First-principles data

crystal & symmetry & system & functional & result \\
\hline
Ce$_{3}$O$_{6}$V & R-3 & - & r²SCAN+U & maximum on-site magnetic moment 2.22 μB; saturation magnetization 0.39 T; magnitude of the spin polarization at the Fermi level 100 %; energy change from FM to the most stable non-FM ordering 8 meV per magnetic atom \\
InGaAsP & R3m & (11-20) surface & DFT-r2SCAN & surface energy γ 0.55 J/m^2 \\